DFT (r2SCAN) gives Zn4SSeTe2 (space group Cm) (-1.5% uniaxial strain along [010]) a strain energy per atom of 1.347 meV per atom and a uniaxial stress (tension positive) of -1.175 GPa.
r²SCAN+D3(BJ) predicts that MgAl2Se4 (space group I-42m) (+3% biaxial strain in the (001) plane, other dimensions held) has a strain energy per atom of 14.81 meV per atom and an average in-plane stress (tensile positive) of 2.985 GPa.
DFT (r2SCAN) predicts that Al2PAs (space group Pmc21) (+1.5% uniaxial strain along [100]) has a strain energy per atom of 1.911 meV per atom and a uniaxial stress (tension positive) of 1.877 GPa.
SevenNet-l3i5 (machine-learned potential) gives Ge₃Sn (space group R3̄m, No. 166) (+3% strain along [112̄0], no Poisson relaxation) a strain energy per atom of 5.634 meV per atom and a uniaxial stress (tension positive) of 2.238 GPa.
optB88-vdW gives RhVZn (space group P4/nmm, No. 129) (-3% (001) biaxial strain, out-of-plane dimension fixed) a strain energy per atom of 33.56 meV per atom and an average in-plane stress (tensile positive) of -13.93 GPa.
DFT (r2SCAN) gives AlAsInP (space group P3m1, No. 156) (+1.5% [11̄00]/[0001] shear strain) a strain energy per atom of 0.522 meV per atom and a shear stress of 0.460 GPa.
DFT (r2SCAN) predicts that wolframite-type scandium tantalate (space group P2/c, No. 13) (under biaxial strain of +0.75% in the (010) plane) has a strain energy per atom of 1.377 meV per atom and an average in-plane stress (tensile positive) of 2.520 GPa.
MS-PBEl predicts that KSSeTl (space group Ima2, No. 46) (+2.25% [010] uniaxial strain) has a strain energy per atom of 0.998 meV per atom and a uniaxial stress (tension positive) of 0.504 GPa.